compound	space group	functional	result
As2O6RbTl	C2/c, no. 15	r²SCAN	nearest-neighbour As–O distance 1.63 angstrom; nearest-neighbour Tl–O distance 2.86 angstrom; nearest-neighbour Rb–O distance 2.94 angstrom
AlCaLaRh2	Imm2, no. 44	r²SCAN	average Bader charge of Ca 1.34 e; average Bader charge of La 1.30 e; average Bader charge of Rh -1.94 e; average Bader charge of Al 1.24 e
Cl8Fe2Pu	C2/m, no. 12	HSE	calculated minimum direct band gap 0.66 eV
Al4Fe3Pd	P2/m, no. 10	r²SCAN	ρλ product along the least favorable axis 34.6 ×10⁻¹⁶ Ω m²
CeMo2Si2C	P4/mmm	r²SCAN	plasma energy ħω_p 2.66 eV; square root of the mean-square Fermi velocity 3.07 ×10⁵ m/s; electrical resistivity times electron MFP 23.3 ×10⁻¹⁶ Ω m²; minimum plasma frequency 2.63 eV; maximum plasma frequency 2.67 eV; electrical resistivity times electron mean free path (ρ·λ) for transport along the best axis 22.7 ×10⁻¹⁶ Ω m²
Co2FeNi3	P21/m, no. 11	r²SCAN	average volume per atom 10.8 A^3/atom
Nb2Ru3Zn	Cmmm, no. 65	r²SCAN	plasma energy ħω_p 3.16 eV; square root of the mean-square Fermi velocity 5.00 ×10⁵ m/s; electrical resistivity times electron MFP 25.6 ×10⁻¹⁶ Ω m²; minimum plasma frequency 2.64 eV; maximum plasma frequency 3.72 eV; electrical resistivity times electron mean free path (ρ·λ) for transport along the best axis 18.6 ×10⁻¹⁶ Ω m²
CuLa2Pt3	Fmmm, no. 69	r²SCAN	⟨V_Bader⟩(La) 20.8 Å^3; ⟨V_Bader⟩(Pt) 25.2 Å^3; ⟨V_Bader⟩(Cu) 16.1 Å^3